Within r2SCAN+rVV10, Bi3Au2Sr2 in C2/m is found to have a width of hyperbolic range of 0.00 eV and a mean interband ε2 from 800 to 2500 nm of 36. Within DFT (r2SCAN), ZnPtZr2 in P4/mmm is found to have a width of hyperbolic range of 0.00 eV and a mean interband ε2 from 800 to 2500 nm of 35. Within DFT (r2SCAN), InMg3Sr4 in P4/mmm is found to have a width of hyperbolic range of 0.00 eV and a mean interband ε2 from 800 to 2500 nm of 20. Within DFT (r2SCAN), TlMg3Li6 in P21/m is found to have a width of hyperbolic range of 0.00 eV and a mean interband ε2 from 800 to 2500 nm of 34. Within DFT (r2SCAN), Cu6LaP2 in P4/mmm is found to have a width of hyperbolic range of 0.00 eV and a mean interband ε2 from 800 to 2500 nm of 23. Ag4MgLa3 in P4/mmm was studied in DFT (r2SCAN), where its width of hyperbolic range equals 0.00 eV and its mean interband ε2 from 800 to 2500 nm equals 39. Within DFT (r2SCAN), LaRhAuGa2 in P4/nmm is found to have a width of hyperbolic range of 0.00 eV and a mean interband ε2 from 800 to 2500 nm of 38. Rh4Sc3 in R-3 was studied in DFT (r2SCAN), where its width of hyperbolic range equals 0.00 eV and its mean interband ε2 from 800 to 2500 nm equals 49. Ac2Ni2Br in R-3m was studied in r2SCAN+rVV10, where its width of hyperbolic range equals 0.00 eV and its mean interband ε2 from 800 to 2500 nm equals 20. Al4CuPt3Y2 in P-4m2 was studied in DFT (r2SCAN), where its width of hyperbolic range equals 0.00 eV and its mean interband ε2 from 800 to 2500 nm equals 41. Al11NbCa in C2/m was studied in DFT (r2SCAN), where its width of hyperbolic range equals 0.00 eV and its mean interband ε2 from 800 to 2500 nm equals 63. Ga3Pd2Sr4 in C2/m was studied in DFT (r2SCAN), where its width of hyperbolic range equals 0.00 eV and its mean interband ε2 from 800 to 2500 nm equals 36.